When tetragonal (P42/nmc) HfO2 with Gd on 12.5% of the cation sites, Ti on 6.25% of the cation sites and compensating vacancies on 3.12% of the O sites (stress-free, one quasi-random Hf26Gd4Ti2O62 cell) is calculated with r2SCAN meta-GGA (remark: not checked against measurements; the tetragonal cell is distorted, and is tetragonal only on average; nearer to cubic than to tetragonal), the short lattice constant of the pseudocubic cell is 5.117 Å, the intermediate pseudocubic lattice parameter is 5.130 Å and the longest pseudocubic axis is 5.145 Å.

We ran DFT (PBEsol) on vacancy-compensated Ga-doped Pca2₁ Hf$_{0.5}$Zr$_{0.5}$O$_{2}$, Ga on 6.25% of cation sites and vacancies on 1.56% of O sites (clamped to the polar phase's (001) plane at 0% biaxial strain, in its own lowest orientation, one quasi-random Hf15Zr15Ga2O63 cell) (remark: not checked against measurements) and found that its short lattice constant of the pseudocubic cell is 5.023 Å, its intermediate pseudocubic lattice parameter is 5.054 Å and its longest pseudocubic axis is 5.235 Å.